Computed values

[r2SCAN+rVV10] C14H11NO2 [P-1]: V_zz(N) = -4.20 ×10²¹ V/m², EFG asymmetry parameter η at the N site = 0.87, unsigned quadrupole coupling constant (QCC) of N = 2.07 MHz, highest N NQR frequency = 2.01 MHz
[r2SCAN+rVV10 shifted to the HSE06 gap] BaK₂PaTe₄ [P2/m]: calculated blueshift of the absorption onset from the bandgap = 1.05 eV, direct absorption onset at α = 10 μm⁻¹ = 3.68 eV, α_dir(589 nm) = 0.26 per μm, limiting efficiency of a 0.5-micrometre-thick solar cell based on the direct absorption spectrum = 8.4 %